Task: estimate the PBEsol result for RhHf [P4/mmm] (on the lattice of TiRh).
Answer: Debye characteristic temperature from elastic data 285.4 K
Measurements on unstrained RhHf (phase not stated) find a Debye temperature of 270 K (calorimetric, annealed 3 h at 1600 °C, low-temperature specific heat).